Calculated properties

HSE06 gives neutral antisite magnesium on the zinc sublattice (Mg$_\text{Zn}$) in intermetallic MgIrZn (space group C2/m, no. 12) (36-atom cell, from the pure elements) (remark: doubtful: it includes the strain energy of another functional's geometry) a ΔE$_f$ of 0.43 eV. r2SCAN+rVV10 gives neutral antisite aluminum on the arsenic sublattice (Al$_\text{As}$) (site 2 of 2) in Al$_4$PAs$_3$ (space group I$\bar{4}$2m, no. 121) (64-atom cell, from the pure elements) a ΔE$_f$ of 4.30 eV. r2SCAN+SOC gives a neutral missing mercury atom (v$_\text{Hg}$) (site 1 of 3) in cadmium mercury zinc sulfide (Cd$_4$Hg$_3$ZnS$_8$) (space group Pm, no. 6) (32-atom cell, from the pure elements) (remark: doubtful: it includes the strain energy of another functional's geometry) a ΔE$_f$ of 2.95 eV. r2SCAN+rVV10 predicts that neutral antisite molybdenum on the iodine sublattice (Mo$_\text{I}$) (site 2 of 4) in molybdenum iodide (MoI$_3$) (space group Pmmn, no. 59) (32-atom cell, Mo-rich) has a ΔE$_f$ of 3.84 eV. MACE-MPA-0 (machine-learned potential) predicts that a neutral missing strontium atom (v$_\text{Sr}$) in intermetallic Sr$_2$Pt$_3$Sn (space group R$\bar{3}$m, no. 166) (24-atom cell, from the pure elements) has a ΔE$_f$ of 1.13 eV. PET-OMat-S (machine-learned potential) predicts that neutral antisite selenium on the lead sublattice (Se$_\text{Pb}$) in Pb$_2$SeTe (space group I4$_1$/amd, no. 141) (32-atom cell, from the pure elements) has a ΔE$_f$ of 1.90 eV. r2SCAN+rVV10 gives a neutral missing mercury atom (v$_\text{Hg}$) in AgCuHgSnTe$_4$ (space group I$\bar{4}$, no. 82) (32-atom cell, from the pure elements) (remark: doubtful) a ΔE$_f$ of 0.97 eV. r2SCAN predicts that a neutral oxygen interstitial (O$_\text{i}$) in Rb$_2$ThCl$_2$I$_4$ (space group C2/m, no. 12) (36-atom cell, from the pure elements) has a ΔE$_f$ of -0.83 eV.